[r²SCAN+rVV10] Ba6Te2Se3S in C2/m: rms atomic displacement of barium per Cartesian direction at 0 K = 0.041 Å, rms atomic displacement of tellurium per Cartesian direction at 0 K = 0.041 Å, rms atomic displacement of selenium per Cartesian direction at 0 K = 0.047 Å, rms atomic displacement of sulfur per Cartesian direction at 0 K = 0.061 Å
[r²SCAN+rVV10 and r²SCAN] LaAuTe2 in Pbcm: mean LO phonon frequency ω_LO = 17 meV
[HSE06] diamond-cubic Ge in Fd-3m: ε_inf = 15.7, refractive index = 3.96, double refraction = 0.000, reflectance in the transparent region below the gap = 0.356, α_el = 4.52 Å³ per formula unit; vs experimental value: electronic permittivity = 16 (square of refractive index), refractive index = 4.01 (IR window material)
[r²SCAN + SOC] Rb3(B12H12)Cl in R-3m, holes in the valence band (remark: The holes are so heavy that they may hop rather than move in bands, which the calculation assumes): maximum S²σ/τ at 300 K = 11 ×10¹⁰ W/(m K² s), maximum S²σ/τ at 600 K = 12 ×10¹⁰ W/(m K² s), maximum S²σ/τ at 900 K = 12 ×10¹⁰ W/(m K² s)
[HSE06 + SOC] Cu2ZnSnSe3S in Cm, n-type carriers: S at carrier concentration 1e+18 cm⁻³ and T = 900 K = -352 uV/K, S at carrier concentration 1e+19 cm⁻³ and T = 900 K = -220 uV/K, S at carrier concentration 1e+20 cm⁻³ and T = 900 K = -128 uV/K
[r²SCAN+U] Ni2PdF6 in P42/mnm, at 300 K: frequency at 50% cumulative lattice thermal conductivity for 100 nm grains = 86 1/cm, frequency at 90% cumulative lattice thermal conductivity for 100 nm grains = 187 1/cm
[r²SCAN+rVV10] BaP15 in P-1 (remark: without LO-TO splitting): maximum zone-center phonon frequency (no LO-TO splitting) = 473 1/cm
[r²SCAN+rVV10] Cd5TeSe4 in P3m1: E_form = -0.67 eV/atom
[r²SCAN+U] ZnNi2O4 in I41/a: mean phonon frequency ⟨ω⟩ for Zn atoms = 188 1/cm, mean phonon frequency ⟨ω⟩ for Ni atoms = 309 1/cm, mean phonon frequency ⟨ω⟩ for O atoms = 469 1/cm
[r2SCAN] La3YO6 in Ia-3: F_vib(50 K) = 50 meV atom⁻¹, F_vib(100 K) = 48 meV atom⁻¹, F_vib(200 K) = 36 meV atom⁻¹, F_vib(298 K) = 15 meV atom⁻¹, F_vib(600 K) = -88 meV atom⁻¹, F_vib(1000 K) = -282 meV atom⁻¹
[r²SCAN and r²SCAN+rVV10] W2MoTe6 in P-6m2: ε(0) = 14.6
[r2SCAN] Ag2CuSbS4 in I-42m: rms atomic displacement of silver per Cartesian direction at 0 K = 0.058 Å, rms atomic displacement of copper per Cartesian direction at 0 K = 0.056 Å, rms atomic displacement of antimony per Cartesian direction at 0 K = 0.039 Å, rms atomic displacement of sulfur per Cartesian direction at 0 K = 0.055 Å